{"compound": "fluorinated m-HfO2(-111), F areal density 18.3 × 10¹⁴ cm⁻²", "system": "reaction Hf(C2H5)3* + F* + Zn(C2H5)2(g) → Hf(C2H5)4* + ZnF(C2H5)(g) at a top Hf atom (originally bonded to 6 F; already out on the surface, 6.3 Å from its lattice site), rebuilt surface structure, A_cell = 1.31 nm²", "method": "r2SCAN+rVV10", "remark": "not checked against measurements; includes a rearrangement of the surface; the surface has many rebuilt forms, and lower ones may exist; the surface is metastable, as it has a lower form", "reaction energy of the ligand's uptake [eV]": 1.93}